Computed values

Calculations on PbF3 (space group Fm-3m, no. 225) (in the SnF3 lattice) with DFT (r2SCAN) yield a mean distance to the closest neighbouring atom of 2.079 Å and a mean distance between the lead site and the 6 closest atoms of 2.176 Å.
Calculations on Fe2P-type Pd2Ge (under +1.8% shear between [0001] and [11-20]) with DFT (r2SCAN) yield a mean distance to the closest neighbouring atom of 2.529 Å, a min. Pd–1NN distance of 2.479 Å and a first-shell Pd bond distance (max.) of 2.931 Å.
Calculations on MgCrTeO6 (space group P312, no. 149) with DFT (PBEsol) (remark: doubtful) yield a mean distance to the closest neighbouring atom of 1.935 Å, a lattice parameter c of 4.500 Å and a mean distance between the chromium site and the 6 closest atoms of 1.904 Å.
With DFT (r2SCAN), we obtain for InVO4 (space group I41/a, no. 88) (in the ScVO4 lattice) a mean distance to the closest neighbouring atom of 1.799 Å and a mean distance between the indium site and the 8 closest atoms of 2.237 Å.
With DFT (r2SCAN), we obtain for Ti3Al (space group I4/mmm, no. 139) (in the Ti3In lattice) a mean distance to the closest neighbouring atom of 2.865 Å and a mean distance between the aluminum site and the 12 closest atoms of 2.945 Å.
Calculations on RuIn3 (space group P42/mnm, no. 136) (under +2.4% shear between [001] and [110]) with DFT (r2SCAN) yield a mean distance to the closest neighbouring atom of 2.669 Å, a min. Ru–1NN distance of 2.652 Å and a first-shell Ru bond distance (max.) of 3.099 Å.
With DFT (r2SCAN), we obtain for purple plague (AuAl2) (space group Fm-3m) (+2.4% biaxial strain in the (001) plane, other dimensions held) a mean distance to the closest neighbouring atom of 2.644 Å, a min. Al–1NN distance of 2.644 Å and a first-shell Al bond distance (max.) of 2.644 Å.
Calculations on tetragonal zircon BiVO4 (space group I41/amd) (+4.5% uniaxial strain along [001], other dimensions held) with DFT (r2SCAN) yield a mean distance to the closest neighbouring atom of 1.842 Å, a min. Bi–1NN distance of 2.399 Å and a first-shell Bi bond distance (max.) of 2.618 Å.
Calculations on WC-type MoN (under +3.6% shear between [11-20] and [0001]) with DFT (r2SCAN) yield a mean distance to the closest neighbouring atom of 2.146 Å, a min. N–1NN distance of 2.146 Å and a first-shell N bond distance (max.) of 2.213 Å.
With DFT (r2SCAN), we obtain for 2H delafossite AuAlO2 (in the InAlO2 lattice) a mean distance to the closest neighbouring atom of 2.016 Å and a mean distance between the gold site and the 2 closest atoms of 2.242 Å.
Calculations on CsRbAu2Br2F4 (space group Cm) (on the lattice of CsRbAu2Cl2F4) with DFT (PBEsol) yield a mean distance to the closest neighbouring atom of 2.274 Å and a mean first-shell distance ⟨R⟩ for the Br site of 2.378 Å.
With DFT (r2SCAN), we obtain for K2AgSbO4 (space group I-4) (+2% biaxial strain in the (001) plane, other dimensions held) a mean distance to the closest neighbouring atom of 2.185 Å, a min. Sb–1NN distance of 1.895 Å and a first-shell Sb bond distance (max.) of 1.895 Å.